- TiNb2Bi (Cmcm): r²SCAN resistivity times mean free path along worst axis 31.9 ×10⁻¹⁶ Ω m²
- Ca₂Cu₂Ag (C2/c): r²SCAN resistivity times mean free path along worst axis 21.3 ×10⁻¹⁶ Ω m²
- HfZrTiAl (I-4m2): r²SCAN resistivity times mean free path along worst axis 32.3 ×10⁻¹⁶ Ω m²
- BaSr₅Mg₄ (P4/mmm): r²SCAN resistivity times mean free path along worst axis 57.3 ×10⁻¹⁶ Ω m², spin polarisation of current 6 %
- MnPd₆Ge (P4/mmm): r²SCAN resistivity times mean free path along worst axis 13.8 ×10⁻¹⁶ Ω m², spin polarisation of current 3 %
- PtCu₃Zn₆ (P2₁/m): r²SCAN resistivity times mean free path along worst axis 16.6 ×10⁻¹⁶ Ω m²
- Mg₂Ir₂PdZn₅ (P4/mbm): r²SCAN resistivity times mean free path along worst axis 18.1 ×10⁻¹⁶ Ω m²
- SrPdAgIn (R3m): r²SCAN resistivity times mean free path along worst axis 27.1 ×10⁻¹⁶ Ω m²
- NiRh₉Pt₂ (P4/mmm): r²SCAN resistivity times mean free path along worst axis 6.76 ×10⁻¹⁶ Ω m², spin polarisation of current -14 %
- Mg₂Pd₃Au₃ (Pmmm): r²SCAN resistivity times mean free path along worst axis 20.8 ×10⁻¹⁶ Ω m²
- La₂NiAu₃Sn₄ (P-4m2): r²SCAN resistivity times mean free path along worst axis 31.5 ×10⁻¹⁶ Ω m²
- Ca4In5Sn2 (P2/m): r²SCAN resistivity times mean free path along worst axis 25.8 ×10⁻¹⁶ Ω m²
- BaPt₅Sn₃ (Cmcm): r²SCAN resistivity times mean free path along worst axis 37.0 ×10⁻¹⁶ Ω m²
- Rh₅AuZn₆ (Immm): r²SCAN resistivity times mean free path along worst axis 14.2 ×10⁻¹⁶ Ω m²
- YCuAu₄Ga₂ (R-3m): r²SCAN resistivity times mean free path along worst axis 24.9 ×10⁻¹⁶ Ω m²
- CrPd₆Cu₅ (Cmmm): r²SCAN resistivity times mean free path along worst axis 23.9 ×10⁻¹⁶ Ω m²
- Cr₂GeN (Cmcm): r²SCAN resistivity times mean free path along worst axis 20.3 ×10⁻¹⁶ Ω m²
- Ti₂CoRh (P4/mmm): r²SCAN resistivity times mean free path along worst axis 11.6 ×10⁻¹⁶ Ω m², spin polarisation of current 32 %
- ZrVTe4 (P2/m): r2SCAN+rVV10 resistivity times mean free path along worst axis 54.3 ×10⁻¹⁶ Ω m², spin polarisation of current -22 %
- HfZr₂NiCu₂In₃ (Amm2): r²SCAN resistivity times mean free path along worst axis 50.0 ×10⁻¹⁶ Ω m²
- CuFeIrS₄ (Imma): r²SCAN resistivity times mean free path along worst axis 323 ×10⁻¹⁶ Ω m²
- LaRhPtP₂ (P4/nmm): r²SCAN resistivity times mean free path along worst axis 40.0 ×10⁻¹⁶ Ω m²
- MgVRh (I4/mmm): r²SCAN resistivity times mean free path along worst axis 60.5 ×10⁻¹⁶ Ω m²
- MgZrPd2Ag2In2 (P-4m2): r²SCAN resistivity times mean free path along worst axis 23.5 ×10⁻¹⁶ Ω m²